First-principles data

## the aqueous cleavage of the Si-Br bond of Si(SiH3)3-Br (a cluster model of silicon after a halogen's etch) by water, no further explicit waters, etchant at 1 mol/L, direct path with no adduct
DLPNO-CCSD(T)/CBS//B3LYP-D4 plus ωB97M-V/SMD solvation results
remark: this method missed its lab check; no saddle was found, so a constrained structure stands in for it
G(TS) − G(separated reactants) at 25 °C for forming Si-O and breaking Si-Br: 117.4 kJ/mol

## amorphous phase of In-Ga-Zn-O with 3:2:1 cation stoichiometry, In atom (bonded to 5 O; 3.87 Å from the defect) at interstitial H (charge +1; as a hydroxyl; nearest metals In at 2.6 Å, In at 2.6 Å, Ga at 2.6 Å, Ga at 2.7 Å and In at 3.0 Å)
DFT (r2SCAN) results
remark: not checked against measurements; a learned potential made the glass; without the cell's charged background, about 0.2 eV higher per unit of positive charge; with the core hole its sign may differ
initial-state In 1s binding energy relative to the average for indium in the defect-free film: 0.03 eV
ΔE_B(In 1s, initial state) with respect to the same site in the defect-free cell: 0.06 eV

## Au (Fm-3m), Cu on Au's site at the 1/2⟨110⟩ 60° dislocation, Burgers vector 1/2⟨110⟩, line along ⟨110⟩, glide plane (111), one defect per 8.7 Å of line
r2SCAN on PBEsol geometries results
remark: this method missed its lab check in other metals
E_b to the dislocation, positive if attractive: 0.08 eV

## amorphous phase of In-Ga-Zn-O with 2:1:3 cation stoichiometry, Zn atom (bonded to 4 O; 2.61 Å from the defect) (the lower in coupling of 2 such) at an O vacancy holding two H (charge +2; as one H on metal and a hydroxyl; the missing O was bonded to 3 In and 1 Zn; nearest metals In at 2.0 Å, Zn at 2.3 Å, In at 2.4 Å, In at 2.8 Å and Zn at 2.8 Å)
DFT (r2SCAN) results
remark: such values missed their lab check; a learned potential made the glass
nuclear quadrupole coupling constant C_Q of ⁶⁷Zn: -10.3 MHz
electric-field-gradient (EFG) asymmetry η: 0.09